Calculated properties

compound  space group  case  functional  remark  result
tetragonal Cu2 Hf1 Ti3  No. 99  Hf_Cu× defect (13-fold site), 24-atom supercell, elemental reference states  HSE  doubtful: it includes the strain energy of another functional's geometry  ΔEf 2.55 eV
orthorhombic B1 Pt2  No. 70  -  PET-MAD-S 1.6 (machine-learned potential)  -  G_VRH 43.35 GPa; Young's modulus (Voigt–Reuss–Hill average) 121.9 GPa; Poisson's ratio (Hill) 0.406; longitudinal acoustic velocity (polycrystalline average) 4.024 km/s; transverse wave speed cT in a polycrystalline solid 1.605 km/s; Debye temperature from elastic constants 229.1 K
(100) monoclinic Te3 Ti2 surface  No. 12  t_film = 18.0 Å  LDA  -  DOS near EF (about ±0.2 eV) 0.887 states/eV per atom
orthorhombic Ca1 S5 Sn2  No. 59  -  optB88-vdW  doubtful: it includes the strain energy of another functional's geometry  ΔHf -0.87 eV atom⁻¹